DFT results

Task: estimate the DFT (LDA) result for TiRu2NiAlSi (I4mm) (remark: doubtful: it includes the strain energy of another functional's geometry).
Answer: mixing enthalpy with respect to P4mm TiRu2NiAl2 and P4mm TiRu2NiSi2 -33.61 meV per atom